Computed values

formula & case & functional & remark & result \\
\hline
free pair of neutral phosphorus and ruthenium atoms & most stable electronic state found, E = 0 for the dissociated atoms & scalar-relativistic MP2 & not checked against measurements & interaction energy (1.8 Å apart) -3.790 eV \\
an isolated pair of neutral Mg and Ga atoms & lowest electronic state found, relative to the separate atoms & scalar-relativistic Hartree-Fock & not checked against measurements & interaction energy (0.5 Å apart) 743.2 eV; interaction energy (0.6 Å apart) 436.6 eV; interaction energy (0.7 Å apart) 266.8 eV; interaction energy (0.8 Å apart) 158.8 eV; interaction energy (0.9 Å apart) 96.48 eV; interaction energy (1 Å apart) 61.03 eV \\
an isolated pair of neutral Y and Cd atoms & lowest electronic state found, relative to the separate atoms & scalar-relativistic MP2 & not checked against measurements & interaction energy (1 Å apart) 214.4 eV; interaction energy (1.1 Å apart) 138.9 eV; interaction energy (1.2 Å apart) 92.28 eV; interaction energy (1.3 Å apart) 62.34 eV; interaction energy (1.4 Å apart) 42.61 eV; interaction energy (1.5 Å apart) 29.43 eV \\
free pair of neutral oxygen and gallium atoms & most stable electronic state found, E = 0 for the dissociated atoms & scalar-relativistic MP2 & not checked against measurements & interaction energy (1 Å apart) 30.67 eV; interaction energy (1.1 Å apart) 15.19 eV; interaction energy (1.2 Å apart) 5.908 eV; interaction energy (1.3 Å apart) 0.523 eV; interaction energy (1.4 Å apart) -2.462 eV; interaction energy (1.5 Å apart) -3.768 eV \\
an isolated pair of neutral Zn and Y atoms & lowest electronic state found, relative to the separate atoms & scalar-relativistic ωB97M-V & not checked against measurements & interaction energy (2 Å apart) 3.340 eV; interaction energy (2.2 Å apart) 1.716 eV; interaction energy (2.4 Å apart) 0.838 eV; interaction energy (2.6 Å apart) 0.300 eV; interaction energy (2.8 Å apart) 0.042 eV \\
free pair of neutral manganese and yttrium atoms & most stable electronic state found, E = 0 for the dissociated atoms & scalar-relativistic CCSD(T) & not checked against measurements & interaction energy (0.35 Å apart) 4430.3 eV; interaction energy (0.4 Å apart) 3058.3 eV; interaction energy (0.45 Å apart) 2196.1 eV; interaction energy (0.5 Å apart) 1610.6 eV; interaction energy (0.6 Å apart) 907.3 eV; interaction energy (0.8 Å apart) 301.4 eV \\
an isolated pair of neutral V and Hf atoms & lowest electronic state found, relative to the separate atoms & scalar-relativistic ωB97M-V & not checked against measurements; lacks spin-orbit coupling, which matters here & interaction energy (1 Å apart) 124.6 eV; interaction energy (1.1 Å apart) 75.68 eV; interaction energy (1.2 Å apart) 45.55 eV; interaction energy (1.3 Å apart) 26.92 eV; interaction energy (1.4 Å apart) 15.48 eV; interaction energy (1.5 Å apart) 8.405 eV \\
free pair of neutral vanadium and tungsten atoms & most stable electronic state found, E = 0 for the dissociated atoms & scalar-relativistic ωB97M-V & not checked against measurements & interaction energy (0.7 Å apart) 650.6 eV; interaction energy (0.8 Å apart) 366.1 eV; interaction energy (0.9 Å apart) 209.5 eV \\